{"compound": "H/Si(100)-(2×1) (1 ML, one H per dimer atom)", "system": "C atom (in C6H14O3V; bonded to H, O and 2 C; one of 2 alike) of the adsorbed product of the step Si-H* + VO(OiPr)3 → Si-VO(OiPr)2* + iPrOH, surface coverage 0.85 nm⁻²", "method": "PBEsol ΔSCF on r2SCAN+rVV10 geometries", "remark": "its lab check passed, but had no case like this; the product may have lower forms", "binding energy Eb of the carbon 1s level with respect to the vacuum level of the surface without adsorbates (calibrated to one measured line) [eV]": 291.26}
{"compound": "metal-insulator-metal stack (amorphous SiO2, Mo(110) electrodes, O excess of 1.8 atoms/nm²)", "system": "added C atom (bonded to 5 Mo at 1.96 to 2.50 Å; 0.3 Å outside the electrode's outer plane) at interstitial C (0.3 Å outside the electrode's outer plane) in a stack", "method": "r2SCAN ΔSCF", "remark": "atoms' shifts narrowly missed their lab check; one small model of the interface; the stack has a lower, rebuilt form; the oxide's binding energies are probably too high", "C 1s core-electron binding energy (CEBE) from the Fermi level, with one-line calibration to experiment [eV]": 282.76}
{"compound": "NiSi(010) (clean surface, Pnma indexing, b = shortest axis)", "system": "C atom (bonded to 2 H and 2 C; one of 2 alike) of intact adsorbed BuSH, surface coverage 0.89 nm⁻²", "method": "r2SCAN ΔSCF on r2SCAN+rVV10 geometries", "remark": "its lab check passed, but had no case like this; the thin slab distorts; the surface is metastable, as it has a lower form; at best metastable, as a reacted form is lower; the hole is probably overscreened in this small cell", "EB(C 1s) (EF = 0, calibrated to one experimental line) [eV]": 285.06}
{"compound": "bare (0001) β-Si3N4", "system": "C atom (in C12H9Co2O6; bonded to O and Co; C-O 1.23 Å, C-Co 1.66 Å) of reacted dicobalt hexacarbonyl tert-butylacetylene (split into C12H9Co2O6 (on N and Si) and H (on N)), surface coverage 0.67 nm⁻²", "method": "PBEsol ΔSCF on r2SCAN+rVV10 geometries", "remark": "its lab check passed, but had no case like this; the surface is metastable, as it has a lower form; other products may be lower; less sure, as electrons probably drifted into a level that the hole pulls down", "binding energy Eb of the carbon 1s level with respect to the vacuum level of the surface without adsorbates (calibrated to one measured line) [eV]": 291.98}
{"compound": "adsorbate-free Rh(111)", "system": "C atom (bonded to O and Co, and to Rh of the surface; one of 3 alike) of intact adsorbed Co(CO)3(NO), surface coverage 1.01 nm⁻²", "method": "RPBE ΔSCF on r2SCAN+rVV10 geometries", "remark": "its lab check passed, but had no case like this; at best metastable, as a reacted form is lower", "EB(C 1s) (EF = 0, calibrated to one experimental line) [eV]": 285.68}
{"compound": "α-cristobalite SiO2(101) with 4.9 single silanols per nm²", "system": "C atom (in C2H7Cl2HfN2; bonded to 3 H and N; one of 2 alike) of the adsorbed product of the step O-HfCl3* + Me2NNH2 → O-HfCl2(NHNMe2)* + HCl (earlier: HfCl4 binds at O-H and loses Cl as HCl), coverage 0.61 per nm²", "method": "HSE06 ΔSCF on r2SCAN+rVV10 geometries", "remark": "its lab check passed, but had no case like this; the product may have lower forms", "binding energy Eb of the carbon 1s level with respect to the vacuum level of the surface without adsorbates (calibrated to one measured line) [eV]": 290.93}
{"compound": "HfO2(-111) (monoclinic, clean surface)", "system": "C atom (bonded to 3 H and C; one of 3 alike) of intact adsorbed dicobalt hexacarbonyl tert-butylacetylene, surface coverage 0.76 nm⁻²", "method": "PBEsol ΔSCF on r2SCAN+rVV10 geometries", "remark": "its lab check passed, but had no case like this; at best metastable, as a reacted form is lower", "binding energy Eb of the carbon 1s level with respect to the vacuum level of the surface without adsorbates (calibrated to one measured line) [eV]": 289.47}
{"compound": "amorphous Al2O3 with 7.2 OH per nm²", "system": "C atom (in C12H31MoN4; bonded to 3 H and C; one of 6 alike) of reacted Mo(NtBu)2(NMe2)2 (turned into C12H31MoN4 (with H from the slab, on O)), coverage 0.45 per nm²", "method": "HSE06 ΔSCF on r2SCAN+rVV10 geometries", "remark": "its lab check passed, but had no case like this; one small patch, and a learned potential made the glass; the surface is metastable, as it has a lower form; other products may be lower", "binding energy Eb of the carbon 1s level with respect to the vacuum level of the surface without adsorbates (calibrated to one measured line) [eV]": 290.45}